DFT results

* Cr2B (space group No. 140), (100) face, a half layer of B termination above Cr: r2SCAN γ_surf 4.07 J/m^2
* FePt2Cu (space group P4/mmm), (100) surface, ending in PtCu over FePt: r2SCAN workfunction 4.86 eV
* rock-salt PrAs, (110) face, a half layer of PrAs termination above PrAs: r2SCAN+rVV10 workfunction 3.86 eV
* monoclinic HfO2 (space group No. 14), Hf vacancy next to substitutional S on the O site: HSE06 (remark: S_O–v_Hf(0) can rearrange into a lower defect; S_O–v_Hf can rearrange into a lower defect; the host may rearrange around v_Hf(0)) complex binding energy (neutral defects, > 0 is attractive) 7.23 eV
* Nb9PdAs7 (space group No. 174), (11-20) face, Nb termination above 3 As, Nb, 2 Nb and Nb2As3 and, on the other side, 2 Nb termination above As: r2SCAN γ_avg 1.79 J/m^2, mean direction-averaged surface stress (tensile positive) 0.5 N/m
* aktashite (Cu6Hg3As4S12), substitutional Se on the As site, 9b site (0.17, 0.12, 0.99), under growth conditions most favorable to the defect: r2SCAN with HSE06 band edges (remark: further charges may be stable) formation energy in the +1 charge state with the Fermi level at the valence band maximum 1.25 eV, formation energy in the 0 charge state with the Fermi level at the valence band maximum 1.73 eV, formation energy in the -1 charge state with the Fermi level at the valence band maximum 2.42 eV, formation energy in the -2 charge state with the Fermi level at the valence band maximum 3.52 eV, formation energy in the -3 charge state with the Fermi level at the valence band maximum 4.60 eV
* ordered Hf0.5Zr0.5O2 (space group No. 7), substitutional Si on the Hf site next to substitutional Si on the Hf site, ordered alloy phase: HSE06 (remark: some electrons of Si_Hf–Si_Hf(-2) may be the host's own) M_tot (q = -2) 0 Bohr magnetons
* CaBe13 (space group No. 226), (111) face, 3 Be termination above Ca: r2SCAN workfunction 3.89 eV